DFT results

1. Pt2SeS3, sheet: PBEsol highest zone-centre vibration of the computed cell 338.5 cm⁻¹
2. Si₃Ge (space group P4̄m2, No. 115): LDA highest zone-centre vibration of the computed cell 490.6 cm⁻¹, energy of mixing from Si and Ge in the Fd-3m structure 5.207 meV/atom
3. cubic HfK₂Cl₆: PBE highest zone-centre vibration of the computed cell 324.8 cm⁻¹
4. Ga₃InAl₂As₆ (space group P31m, No. 157): SevenNet-l3i5+D3(BJ) (machine-learned potential) highest zone-centre vibration of the computed cell 347.2 cm⁻¹, energy of mixing from InGaAs2 and AlGaAs2 in the P3m1 structure -5.110 meV/atom
5. Zr₃Cl₄F₂, sheet: PBEsol highest zone-centre vibration of the computed cell 412.1 cm⁻¹
6. Ag₄SrBaO₄ (space group I4̄m2, No. 119): MACE-MPA-0 (machine-learned potential) highest zone-centre vibration of the computed cell 503.9 cm⁻¹
7. TiHfO₄ (space group I4₁/amd, No. 141): PBE highest zone-centre vibration of the computed cell 891.2 cm⁻¹
8. W2SeS3 (space group Cm): GFN1-xTB (tight binding) highest zone-centre vibration of the computed cell 432.8 cm⁻¹, energy of mixing from WS2 and WSe2 in the R3m structure -15.69 meV/atom
9. Y8Bi3SbS6 (space group P-6m2): PET-OMat-S (machine-learned potential) highest zone-centre vibration of the computed cell 317.2 cm⁻¹, energy of mixing from Y4Sb2S3 and Y4Bi2S3 in the P-6m2 structure 5.144 meV/atom
10. Al₂Ga₂SbAs₃ (space group R3m, No. 160): PET-MAD-S 1.6 (machine-learned potential) highest zone-centre vibration of the computed cell 373.9 cm⁻¹
11. SiGeCO₆ (space group P2, No. 3): MACE-MPA-0+D3(BJ) (machine-learned potential) highest zone-centre vibration of the computed cell 1205 cm⁻¹
12. Zn3CdSe4 (space group P-43m): PBE highest zone-centre vibration of the computed cell 193.0 cm⁻¹, energy of mixing from CdSe and ZnSe in the F-43m structure 12.58 meV/atom